DFT results

r2SCAN+D3(BJ) gives LaZnGeI (R-3m) (+2.4% biaxial strain parallel to (0001)) an energy relative to the unstrained cell of 9.877 meV/atom and a mean in-plane stress, positive in tension of 2.229 GPa.